DFT results

δ-vanadium mononitride; DFT (PBEsol); density of electronic states g(E) within roughly 0.2 eV on either side of the Fermi level 0.824 states/eV per atom; average Fermi velocity 4.512 10⁵ m/s
C2Ca3Sn2Zr3 (#115), +0.5% biaxial strain in the (100) plane; DFT (PBEsol); density of electronic states g(E) within roughly 0.2 eV on either side of the Fermi level 0.509 states/eV per atom; E(ε) − E(0) 0.631 meV per atom; mean in-plane normal stress in the tension-positive convention 1.037 GPa
MnO6Sr2Zr (#123); DFT (PBE) (remark: not the ground state; doubtful); density of electronic states g(E) within roughly 0.2 eV on either side of the Fermi level 0.169 states/eV per atom; DOS spin polarization near E_F 64.02 %
Ge3Ni2Pt2Si (#6), -1.5% biaxial strain in the (010) plane; DFT (PBEsol); density of electronic states g(E) within roughly 0.2 eV on either side of the Fermi level 0.297 states/eV per atom; E(ε) − E(0) 3.441 meV per atom; mean in-plane normal stress in the tension-positive convention -2.546 GPa
Zr2TiPtSi4 (Pm), +2% biaxial strain in the (100) plane; DFT (PBEsol); density of electronic states g(E) within roughly 0.2 eV on either side of the Fermi level 0.531 states/eV per atom
CrN2Ti (#123); DFT (PBE); density of electronic states g(E) within roughly 0.2 eV on either side of the Fermi level 0.345 states/eV per atom; average Fermi velocity 5.386 10⁵ m/s; DOS spin polarization near E_F -14.52 %; maximum atom-resolved spin moment 2.321 Bohr magnetons
S2Se2VW, free-standing 2D crystal; DFT (PBEsol); density of electronic states g(E) within roughly 0.2 eV on either side of the Fermi level 0.586 states/eV per atom
CuPt (#166), on the lattice of PtAu; DFT (r2SCAN); density of electronic states g(E) within roughly 0.2 eV on either side of the Fermi level 0.454 states/eV per atom; average Fermi velocity 7.601 10⁵ m/s
LaAgAu (P-6m2); DFT (r2SCAN); density of electronic states g(E) within roughly 0.2 eV on either side of the Fermi level 0.765 states/eV per atom; average Fermi velocity 4.632 10⁵ m/s
TaHfWC3 (Imm2); DFT-LDA; density of electronic states g(E) within roughly 0.2 eV on either side of the Fermi level 0.345 states/eV per atom
AuInTeSe (R3m); revPBE; density of electronic states g(E) within roughly 0.2 eV on either side of the Fermi level 0.623 states/eV per atom; average Fermi velocity 5.788 10⁵ m/s
C2Ge2Si3Sn (#6), at 20 GPa; rev-vdW-DF2; density of electronic states g(E) within roughly 0.2 eV on either side of the Fermi level 0.207 states/eV per atom
GePd2Si (#4), -3% uniaxial strain along [010], other dimensions held; DFT (PBEsol) (remark: doubtful: it relaxed to a cell whose proportions differ from the given one's by over 8%); density of electronic states g(E) within roughly 0.2 eV on either side of the Fermi level 0.293 states/eV per atom; E(ε) − E(0) 10.38 meV per atom; uniaxial stress (tension positive) -7.955 GPa
BC2Pt2 (#139); RPBE; density of electronic states g(E) within roughly 0.2 eV on either side of the Fermi level 0.425 states/eV per atom
Ag2Li (#227); r2SCAN+D4; density of electronic states g(E) within roughly 0.2 eV on either side of the Fermi level 0.311 states/eV per atom
HfN5Nb2Ti2 (#160), -3% uniaxial strain along [11-20]; DFT (PBEsol); density of electronic states g(E) within roughly 0.2 eV on either side of the Fermi level 0.374 states/eV per atom; E(ε) − E(0) 12.39 meV per atom; uniaxial stress (tension positive) -12.54 GPa
FeMnNi5Pt (#123); DFT (PBE); density of electronic states g(E) within roughly 0.2 eV on either side of the Fermi level 0.747 states/eV per atom; DOS spin polarization near E_F -33.80 %; maximum atom-resolved spin moment 3.235 Bohr magnetons
elemental silver (#166); SCC-DFTB (tight binding); density of electronic states g(E) within roughly 0.2 eV on either side of the Fermi level 0.350 states/eV per atom; average Fermi velocity 10.95 10⁵ m/s
HfZrNbN3 (I4mm), -1% biaxial strain in the (110) plane; DFT (r2SCAN) (remark: doubtful: the average over energy may be far from the value at the Fermi level itself, and can even change the other way); density of electronic states g(E) within roughly 0.2 eV on either side of the Fermi level 0.311 states/eV per atom
C15 HfZn2; DFT (r2SCAN); density of electronic states g(E) within roughly 0.2 eV on either side of the Fermi level 1.050 states/eV per atom
TaMoSe3Te (P3m1); SCAN; density of electronic states g(E) within roughly 0.2 eV on either side of the Fermi level 0.545 states/eV per atom
C2Ge2PbSi3 (#156), at 12 GPa; DFT (PBE); density of electronic states g(E) within roughly 0.2 eV on either side of the Fermi level 0.179 states/eV per atom
Ru (Im-3m); DFT (r2SCAN); density of electronic states g(E) within roughly 0.2 eV on either side of the Fermi level 1.841 states/eV per atom; average Fermi velocity 3.913 10⁵ m/s
MoSe2TaTe2 (#156), +2.4% biaxial strain in the (0001) plane, other dimensions held; WC; density of electronic states g(E) within roughly 0.2 eV on either side of the Fermi level 0.511 states/eV per atom